Computed values

Sc₂Co₂Zn (space group Immm); vdW-DF2; DOS near E_F (about ±0.2 eV) 0.754 states/eV per atom
In₃AlN₄ (space group Amm2), Va_{In}⁰ (site 2 of 2), 32-atom supercell; r2SCAN meta-GGA; calculated largest energy gap near the Fermi level 0.323 eV; calculated electronic gap between occupied and empty levels 0.323 eV
Ba₂Fe₂OSe₂F₂ (space group I4/mmm), Feᵢ⁰, 36-atom cell, μ_i = μ_i(pure element); DFT-LDA (remark: doubtful: it includes the strain energy of another functional's geometry); formation energy 4.1 eV
Ga₄Al₃P₇ (space group Imm2), Sn_{Ga} (site 1 of 2), 1 out of 8; DFT (PBEsol); substitution energy 1.6 eV
Ca₃Ga₂Ge₂ (space group Immm); DFT-LDA (remark: doubtful: it includes the strain energy of another functional's geometry); E_f -0.7 eV/atom
CsBC₂F₈(0 1 0) slab (space group P2₁/m), thickness t = 11.3 Å; HSE06 hybrid DFT; calculated minimum direct energy gap 7.690 eV
SnGe₂(1 0 0) slab (space group I4̄m2), H-terminated 8.4 Å slab; r2SCAN meta-GGA; E_vac − E_CBM 3.8 eV
CsCl-type LuCd(1 1 0) slab (space group Pm3̄m), thickness t = 12.8 Å; HSE06 hybrid DFT; WF 3.9 eV